DFT results

formula & space group & case & theory & remark & substitution energy [eV] \\
\hline
Cd4Hg3Te7 & C2 & Al substituting for Cd (site 3 of 4), 1 in 8 & DFT-LDA & doubtful: it includes the strain energy of another functional's geometry & 0.51 \\
β-Y2NCl3 & C2/m & Br substituting for Cl (site 2 of 3), 1 in 18 & SCAN+rVV10 & doubtful: it includes the strain energy of another functional's geometry & 0.65 \\